First-principles data

[PBE+D3(BJ)] Sn₃GeS₄Se₄ [P3m1], isolated sheet, 2L (remark: doubtful): electron affinity = 5.81 eV
[DFT (PBEsol)] Al2PAs [R3m], neutral As-on-P antisite, under +1.2% of biaxial strain in the (0001) plane ({111} on the underlying cubic axes), 52-atom cell: mean outward shift of the defect site's first shell of neighbours = 0.064 Å, largest shift of a host atom = 0.065 Å